Calculated properties

| crystal | symmetry | method | result |
|---|---|---|---|
| BiCa2PRb2 | P4mm | r2SCAN+rVV10 | ⟨q_Bader⟩(Rb) 0.72 e; ⟨q_Bader⟩(Ca) 1.36 e; ⟨q_Bader⟩(Bi) -2.03 e; ⟨q_Bader⟩(P) -2.13 e |
| Ba3LaRu2O9 | P63/mmc | r²SCAN | ⟨q_Bader⟩(Ba) 1.61 e; ⟨q_Bader⟩(La) 2.09 e; ⟨q_Bader⟩(Ru) 1.94 e; ⟨q_Bader⟩(O) -1.20 e |
| Al4Ni15Sc | P4/mmm | r²SCAN | ⟨q_Bader⟩(Sc) 1.49 e; ⟨q_Bader⟩(Ni) -0.64 e; ⟨q_Bader⟩(Al) 2.03 e |
| BiGe2Pd9 | P4/mmm | r²SCAN | ⟨q_Bader⟩(Pd) -0.18 e; ⟨q_Bader⟩(Ge) 0.48 e; ⟨q_Bader⟩(Bi) 0.70 e |